Computed values

| Crystal | Space group | System | Functional | Remark | Result |
|---|---|---|---|---|---|
| Sb2SeTe2 | C2/m | - | SevenNet-l3i5+D3(BJ) (machine-learned potential) | - | E_f -0.2 eV atom⁻¹ |
| Mg2TiSn | P4/mmm | neutral Sn vacancy, 32-atom cell, from the pure elements | DFT-PBEsol | - | ΔEf 2.6 eV |
| Ag3Cs3As2 | R-3m | - | DFT-HSE06 | - | unit-cell edge length a 6.543 angstrom; c 22.19 angstrom; crystallographic density Dx 5.281 g/cc; mean nearest-neighbour distance 3.019 angstrom; average distance d_avg from Cs to the 14 nearest atoms 3.987 angstrom |
| GaIrFe | P-62m | (10-10) surface plane, 16.4 Å film | DFT-HSE06 | - | density of states N(E) averaged over approximately EF ± 0.2 eV 0.255 states/eV per atom; spin polarisation in the vicinity of the Fermi level -7.67 %; largest atomic spin magnetic moment 3.532 Bohr magnetons |
| Zr3Al4O12 | R-3 | - | SevenNet-l3i5 (machine-learned potential) | - | B0 206 GPa |
| PdCr2Te6 | - | neutral v_Cr defect in a sheet, 36-atom cell | DFT-PBEsol | doubtful: the moment doesn't fit the electron count, so bands are partly filled on this k-mesh | computed energy gap between occupied and unoccupied states 0.000 eV |
| Al8NiSc2 | P4/mmm | neutral Ni_Al defect (site 3 of 3), 44-atom cell, from the pure elements | DFT-PBEsol | - | ΔEf -0.1 eV |
| Sr2Fe2OSe2F2 | I4/mmm | - | PBEsol+DMFT | - | highest long-lived on-site d-electron moment in the paramagnetic (PM) phase 3.808 Bohr magnetons; maximum short-time (τ = 0) d-shell moment 3.836 Bohr magnetons |